Sc2VPO8 (I-4m2, #119) (pressure: 1.5 GPa) was studied in DFT (PBEsol), where its harmonic mean of the directional hole effective masses equals 4.970 m₀. Within DFT (r2SCAN), NiMo5 (Cmmm, #65) is found to have a DOS within ~0.2 eV of EF of 1.172 states/eV per atom, an arithmetic mean of the Voigt and Reuss shear moduli of 67.85 GPa, a Young's modulus E in the Hill approximation of 186.8 GPa, a Poisson's ratio from the Hill-averaged bulk and shear moduli of 0.376, a longitudinal wave velocity of the polycrystalline aggregate of 5.859 km s⁻¹ and a polycrystalline transverse sound velocity of 2.610 km s⁻¹. Within LDA (VWN), VNi7 (P-6m2, #187) is found to have a DOS within ~0.2 eV of EF of 1.519 states/eV per atom. MnPtS2 (R-3m) (no spin) was studied in mBEEF (remark: doubtful: it includes the strain energy of another functional's geometry), where its energy referenced to the solution from a ferromagnetic initial guess equals 996.9 meV per Mn atom. KRuO3 (Pm-3m, #221) was studied in PET-OMat-S (machine-learned potential), where its atomic volume equals 12.0 Å³ per atom. fluorite-type CoSi2 (Fm-3m, #225) was studied in SevenNet-0 (machine-learned potential), where its K0 equals 152 GPa. In experiments on CoSi2 (Fm-3m), the bulk modulus is 158 GPa (298 K, 660 A film on Si(100), from fitted C11 and C12, Brillouin scattering). Within MS-PBEl, CrCoGe (P-62m, #189) is found to have a net magnetization of 0.92 Bohr magnetons per atom. CdInSbSe (R3m, #160) was studied in hybrid DFT (HSE06) (remark: doubtful: it includes the strain energy of another functional's geometry), where its heat of formation equals -0.46 eV per atom. TiPtTe4 (P2/m, #10) (pressure: 2 GPa) was studied in r2SCAN+D3(BJ), where its DOS within ~0.2 eV of EF equals 0.523 states/eV per atom. C6Cl8O4 (P-1) (at 3 GPa) was studied in rVV10 (remark: doubtful), where its average electron effective mass equals 5.93 m₀. Within HSE06+D3(BJ), C7H7Cl2CuN7 (P-1) (at 3 GPa) is found to have a calculated band gap of 2.78 eV. Ag2ZnSiSe2Te2 (C2, #5) was studied in MACE-MPA-0 (machine-learned potential), where its arithmetic mean of the Voigt and Reuss shear moduli equals 13.21 GPa, its Young's modulus E in the Hill approximation equals 35.85 GPa, its Poisson's ratio from the Hill-averaged bulk and shear moduli equals 0.357, its longitudinal wave velocity of the polycrystalline aggregate equals 3.323 km s⁻¹, its polycrystalline transverse sound velocity equals 1.567 km s⁻¹ and its Debye temperature (elastic) equals 173.2 K.